Crystal  Symmetry  Case  Theory  Remark  Result
CH3O adsorbed on the Ru(0001) surface precovered with 11.8 × 10^14 O atoms/cm²  -  1.02 nm² cell  rev-vdW-DF2  -  Bader charge on the adsorbate (net) -0.35 e; adsorbate-induced work function change -0.81 eV; highest unscaled harmonic adsorbate frequency ω_max 3031 cm-1
a 5-layer stack of GaS in AbbA CaaC AbbA CaaC AbbA stacking  -  sites lettered from the bottom, anions in capitals  HSE06-D3(BJ) on r²SCAN+rVV10 geometries  not checked against measurements  electrostatic potential difference (vacuum above minus vacuum below) 0.0 mV; 2D polarization Pz (+z upward, normal to the layers) 0.000 pC/m
beta-Si3N4  -  germanium-for-nitrogen substitution, on the N site with 3 Si neighbours at a mean 1.73 Å, net spin 1 μB at charge 0 and 0 μB at charge -1, in a metastable form at charge -1  DD-r²SCAN  one charge is never the lowest (negative U); such barriers missed their lab check, and real ones can be far lower  height of the crossing point above the initial-state minimum in the configuration coordinate diagram, electron capture at q = 0 0.66 eV; Eb (Marcus), electron capture, q = 0 0.64 eV
Mn at the Σ3(111)[1-10] coherent twin boundary in fcc Cu  -  substituting for Cu, 1.51 solute atoms per nm²  PBEsol + Landauer transport  the same calculation in r2SCAN missed its lab check on pure metals' clean boundaries; the solute hardly binds there; the solute's site lies off the boundary plane; what a magnetic solute adds depends strongly on the functional; may not be converged  spin-up specific resistance 0.0847 fΩ m²; RA of the spin-down channel alone 0.348 fΩ m²
methylated a-SiO2 (SiOCH model) with 2.8 Si-CH3 and 1.4 OH per nm²  -  inhibitor layer of (diethylamino)trimethylsilane (bound by SiMe3(NEt2) + H* → SiC3H9* + C4H11N), 1.45 nm² cell  rev-vdW-DF2//r²SCAN+rVV10  r2SCAN+rVV10 missed its lab check on layers' densities and losses; another form might fill its gaps; one patch of a glass that a learned potential made; the slab may have a lower form  areal density at saturation (limit: no sites left, or further molecules bound more than 0.5 eV less strongly than the first) 0.7 molecules per nm²
rutile TiO2  P42/mnm  interstitial Pt  r²SCAN with HSE06 band edges  a lower state may be missing; such peaks were too low in GaN  Eem (radiative h⁺ capture, initial charge +2) 0.96 eV
nitrogen incorporated in place of oxygen in an amorphous oxide of In, Ga and Zn in the atomic ratio 4:1:1  -  at an O site originally bonded to Ga at 2.00 Å, Zn at 2.07 Å, In at 2.27 Å, In at 2.30 Å, Fermi level at the conduction band minimum, against ½N2 and ½O2  HSE06 hybrid DFT  a learned potential made the glass; not checked against measurements, and a related check on crystals missed; one site in one model  formation energy in charge state +1 4.89 eV; formation energy in charge state -1 4.46 eV
the reaction N(CH3)2* + NH3* → HN(CH3)2* + NH2* on Hf/N-terminated HfN(100)  -  -  optB88-vdW//rev-vdW-DF2  the same calculation in rev-vdW-DF2 missed its lab check; the program warned about an electronic state; a lower minimum lies just before the saddle; the top lies below the separated reactants or products  activation energy relative to the separately adsorbed reactants -0.11 eV